Simulation summary

- La2IrSi2 (P4/mbm): GGA-PBE net magnetization 0.00 μ_B/atom
- CoO (R3m): r2SCAN+U net magnetization 0.00 μ_B/atom
- AgAl2Cl7 (C2): r2SCAN+rVV10 net magnetization 0.00 μ_B/atom
- BeB2O4 (I-42d): HSE net magnetization 0.00 μ_B/atom